DFT results

Mn₄NiO₈ in C2/m, monoclinic / r2SCAN+U / theoretical total gap width in the non-metallic spin channel: 2.43 eV
GaRb₂Te₃O₁₂ in R3̄m, rhombohedral / DFT (r2SCAN) / theoretical total gap width in the non-metallic spin channel: 2.15 eV
U₃AgRb₄S₈ in R3̄m, rhombohedral / r2SCAN+rVV10 / theoretical total gap width in the non-metallic spin channel: 2.21 eV
Np₃UTl₃S₈ in R3̄m, rhombohedral / r2SCAN+rVV10 / theoretical total gap width in the non-metallic spin channel: 2.55 eV
Ag₃CeI₈ in R3̄m, rhombohedral / r2SCAN+rVV10 / theoretical total gap width in the non-metallic spin channel: 0.45 eV
Mn₂LiRb₃Cl₉ in P3̄m1, trigonal / r2SCAN+U+rVV10 / theoretical total gap width in the non-metallic spin channel: 4.25 eV
Rb3U2NpS6 in C2/m / r2SCAN+rVV10 / theoretical total gap width in the non-metallic spin channel: 3.28 eV
Cs3U3NpS8 in R-3m / r2SCAN+rVV10 / theoretical total gap width in the non-metallic spin channel: 3.05 eV
ZrMnRbSe₃ in Cmcm, orthorhombic / r2SCAN+rVV10 / theoretical total gap width in the non-metallic spin channel: 0.93 eV
ZrPuLiSe₄ in Imma, orthorhombic / r2SCAN+rVV10 / theoretical total gap width in the non-metallic spin channel: 1.38 eV
V₆O₁₁F in C2, monoclinic / r2SCAN+U / theoretical total gap width in the non-metallic spin channel: 2.81 eV
PaMnO₅ in C2/c, monoclinic / DFT (r2SCAN) / theoretical total gap width in the non-metallic spin channel: 2.17 eV
K₄Rb₃O₄ in Amm2, orthorhombic / DFT (r2SCAN) / theoretical total gap width in the non-metallic spin channel: 2.50 eV
Am₂Se₂S in Cmcm, orthorhombic / r2SCAN+rVV10 / theoretical total gap width in the non-metallic spin channel: 2.00 eV
MnMg₂SrN₄ in Pmn2₁, orthorhombic / DFT (r2SCAN) / theoretical total gap width in the non-metallic spin channel: 1.78 eV
LiNi3Cl8 in C2/m / r2SCAN+U+rVV10 / theoretical total gap width in the non-metallic spin channel: 2.85 eV
V₂Li₃F₈ in P2₁/c, monoclinic / r2SCAN+U / theoretical total gap width in the non-metallic spin channel: 7.90 eV
HfRh₂Ba₃O₉ in P3̄m1, trigonal / DFT (r2SCAN) / theoretical total gap width in the non-metallic spin channel: 1.03 eV
Ca2YIrO6 in P21/c / DFT (r2SCAN) / theoretical total gap width in the non-metallic spin channel: 3.20 eV
RuSr₂LiO₆ in P2₁/c, monoclinic / DFT (r2SCAN) / theoretical total gap width in the non-metallic spin channel: 0.71 eV
OsYSrO₆ in P3̄1c, trigonal / DFT (r2SCAN) / theoretical total gap width in the non-metallic spin channel: 1.89 eV
Sc₆PtO₁₂ in R3̄, rhombohedral / DFT (r2SCAN) / theoretical total gap width in the non-metallic spin channel: 3.42 eV
YMn7O12 in Im-3 / r2SCAN+U / theoretical total gap width in the non-metallic spin channel: 4.15 eV
KSrMn2Br8 in P-3 / r2SCAN+U+rVV10 / theoretical total gap width in the non-metallic spin channel: 4.76 eV